When a surface Cu atom (bonded to 9 Cu, and to Cl of the adsorbate; 0.1 Å above the adsorbate-free surface's top heavy atom; one of 3 alike) beside intact adsorbed Al2Cl6 on bare Cu(111) (coverage 1.14 per nm²) is calculated with r2SCAN+rVV10 (remark: partly dissociated, with a bond stretched by over 18%; at best metastable, as a reacted form is lower), the shortest bond length Cu-Cu is 2.52 Å, the longest bond length Cu-Cu is 2.55 Å and the bond length Cu-Cl (to the adsorbate) is 2.56 Å.